tetragonal Mg2ScO4 (I4/mmm, no. 139) / DFT-r2SCAN / E_f -2.42 eV per atom
tetragonal Fe4IrNiGe2 (P-4m2, no. 115) / OFR2 (remark: doubtful: it includes the strain energy of another functional's geometry) / E_f -0.12 eV per atom
trigonal Hf6CO2 (P-31m, no. 162) / r²SCAN+rVV10 / E_f -1.51 eV per atom
hexagonal UFe6Ge6 (P6/mmm, no. 191) / DFT-PBEsol / E_f -0.21 eV per atom
Zr2GeC MAX phase / PET-MAD-S 1.6 (machine-learned potential) / E_f -0.95 eV per atom
tetragonal MgAg2GeTe4 (I-42m, no. 121) / AM05 / E_f -0.23 eV per atom
monoclinic KSnH (P21/m, no. 11) / PET-OMat-S (machine-learned potential) / E_f -0.21 eV per atom
tetragonal CaPdGa2Ge (I4mm, no. 107) / GAM / E_f -0.39 eV per atom
monoclinic Sc4SiGe3 (Cm, no. 8) / BEEF-vdW (remark: doubtful: it includes the strain energy of another functional's geometry) / E_f -0.78 eV per atom
GaAl4AsSb4 (R3m) / PET-OMAD-S (machine-learned potential) / E_f -0.14 eV per atom
orthorhombic In2C3P6 (Cmmm, no. 65) / DFT (LDA) (remark: doubtful: it includes the strain energy of another functional's geometry) / E_f 0.74 eV per atom
orthorhombic ScZn2Ga (Cmcm, no. 63) / DFT-PBEsol / E_f -0.42 eV per atom
rhombohedral RuPd2Si4 (R-3m, no. 166) / DFT-PBEsol / E_f -0.36 eV per atom
cubic AlYAu2 (Fm-3m, no. 225) / OFR2 / E_f -0.72 eV per atom
Ge2H4O2SSe (Pc) / optB88-vdW (remark: doubtful: it includes the strain energy of another functional's geometry) / E_f -0.29 eV per atom
tetragonal copper(II) sulfate (I-4, no. 82) / revTPSS (remark: doubtful: it includes the strain energy of another functional's geometry) / E_f -0.97 eV per atom; vs experiment: CuSO4 (Pnma): formation enthalpy -769.86 kJ/mol (298 K)